First-principles data

Task: estimate the r2SCAN+U result for SnV2WO8 in No. 65.
Answer: W 5d PDOS per atom integrated over occupied states 2.9, occupied W 5d band center relative to the valence band maximum -6.38 eV, O 2p PDOS per atom integrated over occupied states 5.0 and occupied O 2p band center relative to the valence band maximum -4.46 eV

Task: estimate the r2SCAN result for SrBiCuS3 in P21/m.
Answer: shear modulus of elasticity 28.2 GPa, Young modulus 72.3 GPa, Poisson coefficient 0.28, calculated density 5.32 g cm⁻³, bulk modulus B 55.0 GPa and universal anisotropy index A^U 0.55

Q: What does r2SCAN give for SrAuZn2Ge in No. 107?
A: The EFG Vzz (Sr) is 4.06 ×10²¹ V/m², the asymmetry parameter η of the Sr EFG tensor is 0.00, the magnitude of the Sr quadrupole coupling constant is 29.9 MHz, the highest nuclear quadrupole resonance frequency of strontium is 4.99 MHz, the EFG Vzz (Zn) is 1.62 ×10²¹ V/m² and the asymmetry parameter η of the Zn EFG tensor is 0.30.

Q: What does HSE06 give for akimotoite (MgSiO3)?
A: The calculated minimum direct band gap is 8.25 eV and the calculated energy gap including spin-orbit interaction is 8.14 eV.
Measurements on MgSiO3 (enstatite, Pbca) find a band gap of 8.8 eV (300 K, normal-incidence specular reflectance).